[G0W0@ωB97X-D3(BJ)//ωB97X-D3(BJ)] gaseous RuCp(CO), name: carbonyl(cyclopentadienyl)ruthenium (remark: not checked against measurements): binding energy of occupied level 7, counted from the highest, with levels of like energy grouped = 9.8 eV, binding energy of occupied level 8, counted from the highest, with levels of like energy grouped = 10.4 eV, binding energy of occupied level 9, counted from the highest, with levels of like energy grouped = 13.3 eV, binding energy of occupied level 10, counted from the highest, with levels of like energy grouped = 13.9 eV, binding energy of occupied level 11, counted from the highest, with levels of like energy grouped = 14.3 eV, binding energy of occupied level 12, counted from the highest, with levels of like energy grouped = 14.7 eV
[G0W0@ωB97X-D3(BJ)//ωB97X-D3(BJ)] gaseous Rh(EtCp)(C2H4)2, name: (ethylcyclopentadienyl)bis(ethylene)rhodium (remark: not checked against measurements): binding energy of occupied level 7, counted from the highest, with levels of like energy grouped = 10.4 eV, binding energy of occupied level 8, counted from the highest, with levels of like energy grouped = 10.6 eV, binding energy of occupied level 9, counted from the highest, with levels of like energy grouped = 11.9 eV, binding energy of occupied level 10, counted from the highest, with levels of like energy grouped = 12.3 eV, binding energy of occupied level 11, counted from the highest, with levels of like energy grouped = 12.7 eV, binding energy of occupied level 12, counted from the highest, with levels of like energy grouped = 13.4 eV
[G0W0@ωB97X-D3(BJ)//ωB97X-D3(BJ)] gaseous HfCl2Br, name: bromodichlorohafnium (remark: not checked against measurements): binding energy of occupied level 7, counted from the highest, with levels of like energy grouped = 13.3 eV, binding energy of occupied level 8, counted from the highest, with levels of like energy grouped = 14.0 eV, binding energy of occupied level 9, counted from the highest, with levels of like energy grouped = 23.9 eV, binding energy of occupied level 10, counted from the highest, with levels of like energy grouped = 24.9 eV
[G0W0@ωB97X-D3(BJ)//ωB97X-D3(BJ)] gaseous [CuI]2, name: copper monoiodide dimer (remark: not checked against measurements): binding energy of occupied level 7, counted from the highest, with levels of like energy grouped = 10.3 eV, binding energy of occupied level 8, counted from the highest, with levels of like energy grouped = 10.4 eV, binding energy of occupied level 9, counted from the highest, with levels of like energy grouped = 10.9 eV, binding energy of occupied level 10, counted from the highest, with levels of like energy grouped = 11.2 eV, binding energy of occupied level 11, counted from the highest, with levels of like energy grouped = 11.6 eV, binding energy of occupied level 12, counted from the highest, with levels of like energy grouped = 11.9 eV
[G0W0@ωB97X-D3(BJ)//ωB97X-D3(BJ)] gaseous Hacac, name: acetylacetone (enol): binding energy of occupied level 7, counted from the highest, with levels of like energy grouped = 14.8 eV, binding energy of occupied level 8, counted from the highest, with levels of like energy grouped = 14.8 eV, binding energy of occupied level 9, counted from the highest, with levels of like energy grouped = 15.2 eV, binding energy of occupied level 10, counted from the highest, with levels of like energy grouped = 15.6 eV, binding energy of occupied level 11, counted from the highest, with levels of like energy grouped = 16.4 eV, binding energy of occupied level 12, counted from the highest, with levels of like energy grouped = 16.8 eV
[G0W0@ωB97X-D3(BJ)//ωB97X-D3(BJ)] gaseous HfCl2(NH2)2, name: diamidodichlorohafnium (remark: not checked against measurements): binding energy of occupied level 7, counted from the highest, with levels of like energy grouped = 12.9 eV, binding energy of occupied level 8, counted from the highest, with levels of like energy grouped = 13.6 eV, binding energy of occupied level 9, counted from the highest, with levels of like energy grouped = 14.1 eV, binding energy of occupied level 10, counted from the highest, with levels of like energy grouped = 16.7 eV, binding energy of occupied level 11, counted from the highest, with levels of like energy grouped = 24.2 eV, binding energy of occupied level 12, counted from the highest, with levels of like energy grouped = 26.3 eV
[G0W0@ωB97X-D3(BJ)//ωB97X-D3(BJ)] gaseous Sn(OAc), name: (acetato)tin (remark: not checked against measurements): binding energy of occupied level 7, counted from the highest, with levels of like energy grouped = 14.4 eV, binding energy of occupied level 8, counted from the highest, with levels of like energy grouped = 14.7 eV, binding energy of occupied level 9, counted from the highest, with levels of like energy grouped = 16.2 eV, binding energy of occupied level 10, counted from the highest, with levels of like energy grouped = 16.6 eV, binding energy of occupied level 11, counted from the highest, with levels of like energy grouped = 18.8 eV, binding energy of occupied level 12, counted from the highest, with levels of like energy grouped = 24.4 eV
[G0W0@ωB97X-D3(BJ)//ωB97X-D3(BJ)] gaseous Si(NCO)3, name: tris(isocyanato)silicon (remark: not checked against measurements): binding energy of occupied level 7, counted from the highest, with levels of like energy grouped = 16.5 eV, binding energy of occupied level 8, counted from the highest, with levels of like energy grouped = 16.7 eV, binding energy of occupied level 9, counted from the highest, with levels of like energy grouped = 17.7 eV, binding energy of occupied level 10, counted from the highest, with levels of like energy grouped = 19.0 eV, binding energy of occupied level 11, counted from the highest, with levels of like energy grouped = 22.1 eV, binding energy of occupied level 12, counted from the highest, with levels of like energy grouped = 29.6 eV
[G0W0@ωB97X-D3(BJ)//ωB97X-D3(BJ)] gaseous AgCl(PH3), name: chloro(phosphine)silver (remark: not checked against measurements): binding energy of occupied level 7, counted from the highest, with levels of like energy grouped = 15.7 eV, binding energy of occupied level 8, counted from the highest, with levels of like energy grouped = 22.7 eV, binding energy of occupied level 9, counted from the highest, with levels of like energy grouped = 22.7 eV
[G0W0@ωB97X-D3(BJ)//ωB97X-D3(BJ)] gaseous SiOF, name: fluorooxosilicon (remark: not checked against measurements): binding energy of occupied level 7, counted from the highest, with levels of like energy grouped = 19.3 eV, binding energy of occupied level 8, counted from the highest, with levels of like energy grouped = 19.8 eV, binding energy of occupied level 9, counted from the highest, with levels of like energy grouped = 29.1 eV, binding energy of occupied level 10, counted from the highest, with levels of like energy grouped = 29.8 eV, binding energy of occupied level 11, counted from the highest, with levels of like energy grouped = 38.5 eV
[G0W0@ωB97X-D3(BJ)//ωB97X-D3(BJ)] gaseous Ta(NEtMe)3, name: tris(ethylmethylamido)tantalum (remark: not checked against measurements): binding energy of occupied level 7, counted from the highest, with levels of like energy grouped = 12.6 eV, binding energy of occupied level 8, counted from the highest, with levels of like energy grouped = 13.0 eV, binding energy of occupied level 9, counted from the highest, with levels of like energy grouped = 13.3 eV, binding energy of occupied level 10, counted from the highest, with levels of like energy grouped = 13.8 eV, binding energy of occupied level 11, counted from the highest, with levels of like energy grouped = 14.0 eV, binding energy of occupied level 12, counted from the highest, with levels of like energy grouped = 14.5 eV
[G0W0@ωB97X-D3(BJ)//ωB97X-D3(BJ)] gaseous Zn(SiH3), name: (silyl)zinc (remark: not checked against measurements): binding energy of occupied level 7, counted from the highest, with levels of like energy grouped = 17.7 eV